Within r²SCAN+SOC, CuNiLaNaAs₂ (No. 187) ((0001) plane strained biaxially by -1.6%) is found to have a density of states within about 0.4 eV of the Fermi level of 0.455 states/eV per atom.

the Ti-Co-Ir compound Ti₆Co₅Ir (No. 71) was studied in r2SCAN, where its density of states within about 0.4 eV of the Fermi level equals 0.639 states/eV per atom, its spin polarisation near the Fermi level equals 65.09 % and its largest spin moment on one atom equals 1.467 μB.

Within r²SCAN+SOC, Ru4Rh2NiAl7 (C2/m) (at 12 GPa) is found to have a density of states within about 0.4 eV of the Fermi level of 0.268 states/eV per atom.

MoWIr₆Ge₈ (molybdenum tungsten iridium germanide) (No. 146) was studied in PBEsol, where its density of states within about 0.4 eV of the Fermi level equals 0.501 states/eV per atom.

Within rSCAN, Ge₇Si₆C₃ (No. 160) is found to have a density of states within about 0.4 eV of the Fermi level of 0.108 states/eV per atom.

Within r²SCAN+SOC, PbSnO₃ (lead tin oxide) (No. 227) (at 2 gigapascals) is found to have a density of states within about 0.4 eV of the Fermi level of 0.583 states/eV per atom.

Within r2SCAN, CrWSi₄C₆ (No. 156) ((0001) plane strained biaxially by +2.4%) is found to have a density of states within about 0.4 eV of the Fermi level of 0.185 states/eV per atom, a spin polarisation near the Fermi level of 18.97 %, a largest spin moment on one atom of 2.294 μB, an energy relative to the unstrained cell of 19.65 meV/atom and a mean in-plane stress, positive in tension of 11.56 GPa.

Within LDA, the Nb-Pt-Ag-Pd compound NbPtAg₃Pd (No. 12) is found to have a density of states within about 0.4 eV of the Fermi level of 0.688 states/eV per atom.

the Sr-Mg-Co-Ga compound SrMgCoGa₂ (No. 123) (AFM, alternating (110) planes) was studied in PBEsol (remark: doubtful: the average over energy may be far from the value at the Fermi level itself, and can even change the other way), where its density of states within about 0.4 eV of the Fermi level equals 0.587 states/eV per atom.

Within HSE06, HgCuAgGeSe₄ (No. 40) (ε_[100] = -1.2%, uniaxial) is found to have a density of states within about 0.4 eV of the Fermi level of 0.256 states/eV per atom.

Within WC, the Cd-Al compound Cd₅Al₂ (No. 15) (remark: doubtful) is found to have a density of states within about 0.4 eV of the Fermi level of 0.353 states/eV per atom.

Within PBEsol, the Cu-Ru-Al compound Cu₅RuAl₆ (No. 65) is found to have a density of states within about 0.4 eV of the Fermi level of 0.253 states/eV per atom, a shear modulus (Hill average) of 58.95 GPa, a Young's modulus (Hill average) of 155.9 GPa, a Poisson's ratio (Hill average) of 0.323, a longitudinal speed of sound in a polycrystal of 6.015 km/s and a transverse speed of sound in a polycrystal of 3.077 km/s.